r2SCAN meta-GGA predicts that orthorhombic SrZn2Al (Cmcm) has a formation energy of -0.23 eV atom⁻¹.
r2SCAN meta-GGA predicts that cubic ZrFe4P12 (Im-3) has a formation energy of -0.46 eV atom⁻¹.
r2SCAN meta-GGA predicts that monoclinic Ca2RuSn2 (C2/m) has a formation energy of -0.52 eV atom⁻¹.
r2SCAN meta-GGA predicts that hexagonal MnAu3 (P63/mmc) has a formation energy of -0.21 eV atom⁻¹.
r2SCAN meta-GGA gives orthorhombic YMgGe (Pnma) a formation energy of -0.70 eV atom⁻¹.
r2SCAN meta-GGA predicts that tetragonal ScMg2Sb (P4/mmm) has a formation energy of -0.41 eV atom⁻¹.
r2SCAN meta-GGA predicts that tetragonal CaFe4Al8 (I4/mmm) has a formation energy of -0.30 eV atom⁻¹.
r2SCAN meta-GGA predicts that La15In4Ga (P4/mmm) has a formation energy of -0.37 eV atom⁻¹.